| formula | symmetry | theory | formation energy [eV per atom] |
|---|---|---|---|
| calcium ferrite-type SrSc2O4 | - | HSE06 | -3.51 |
| RuRh | I41/amd | PET-OMat-S (machine-learned potential) | 0.05 |